Calculated properties

Formula  Space group  Method  Magnetization M [μB/atom]
NbSbHS$_2$  P$\bar{6}$m2, No. 187  vdW-DF-cx  0.00
Zr$_4$CN$_3$  Pm$\bar{3}$m, No. 221  DFT-r2SCAN  0.00
lanthanum copper oxyselenide  P4/nmm, No. 129  HSE06+D3  0.00
CaAg2Au3  P6/mmm  DFT-r2SCAN  0.00